intermetallic Hf₃Zr₃In₂ (space group Pmmm, orthorhombic) by r2SCAN => theoretical electronic band gap Eg with SOC included 0.00 eV
CeCdTl (space group P63/mmc) by r2SCAN => theoretical electronic band gap Eg with SOC included 0.00 eV
potassium actinium rhodium oxide (K₂AcRhO₅) (space group Immm, orthorhombic) by r2SCAN => theoretical electronic band gap Eg with SOC included 0.00 eV
intermetallic Sc₄Co₃Pt (space group Pmmm, orthorhombic) by r2SCAN => theoretical electronic band gap Eg with SOC included 0.00 eV
intermetallic Y₂Ru₃Pt (space group R3̄m, rhombohedral) by r2SCAN => theoretical electronic band gap Eg with SOC included 0.00 eV
K₃PoS₂ (space group P6̄2m, hexagonal) by r2SCAN+rVV10 => theoretical electronic band gap Eg with SOC included 0.00 eV
scandium bismuth phosphide (Sc₄BiP₃) (space group P6₃/mmc, hexagonal) by HSE06 => theoretical electronic band gap Eg with SOC included 0.00 eV
intermetallic Ba₂RhPtIn₆ (space group Immm, orthorhombic) by r2SCAN => theoretical electronic band gap Eg with SOC included 0.00 eV
Mo₂S₂Sb (space group P2₁/m, monoclinic) by HSE06 => theoretical electronic band gap Eg with SOC included 0.00 eV
barium bismuth antimonide (BaBi₃Sb) (space group P1̄, triclinic) by r2SCAN+rVV10 => theoretical electronic band gap Eg with SOC included 0.00 eV
yttrium bismuth phosphide (Y₅Bi₄P) (space group I4/m, tetragonal) by r2SCAN+rVV10 => theoretical electronic band gap Eg with SOC included 0.00 eV
intermetallic Nb₂WFe (space group P4/mmm, tetragonal) by r2SCAN => theoretical electronic band gap Eg with SOC included 0.00 eV
intermetallic PtIn₂ (space group C2/m, monoclinic) by r2SCAN => theoretical electronic band gap Eg with SOC included 0.00 eV
SbSeY (space group I4/mmm, tetragonal) by HSE06 => theoretical electronic band gap Eg with SOC included 0.00 eV
potassium tantalum selenide (KTaSe₃) (space group P6₃mc, hexagonal) by r2SCAN+rVV10 => theoretical electronic band gap Eg with SOC included 0.00 eV
FeIr2 (space group I41/amd) by r2SCAN => theoretical electronic band gap Eg with SOC included 0.00 eV
Ta5Ge (space group Cmmm) by r2SCAN => theoretical electronic band gap Eg with SOC included 0.00 eV
intermetallic Y₂IrGa₃ (space group P6₃/mmc, hexagonal) by r2SCAN => theoretical electronic band gap Eg with SOC included 0.00 eV
intermetallic SrGa₄Sn₂ (space group C2/c, monoclinic) by r2SCAN => theoretical electronic band gap Eg with SOC included 0.00 eV
hafnium zirconium boride (HfZrB₄) (space group Pmmm, orthorhombic) by r2SCAN => theoretical electronic band gap Eg with SOC included 0.00 eV
1T-Te₂Zr (space group P3̄m1, trigonal) by HSE06 => theoretical electronic band gap Eg with SOC included 0.00 eV
strontium calcium gold phosphide (SrCaAu₂P₂) (space group P3̄m1, trigonal) by r2SCAN => theoretical electronic band gap Eg with SOC included 0.00 eV
Pd₂Se₂Te (space group P2₁/m, monoclinic) by HSE06 => theoretical electronic band gap Eg with SOC included 0.00 eV
Y9Pt13 (space group C2/m) by r2SCAN => theoretical electronic band gap Eg with SOC included 0.00 eV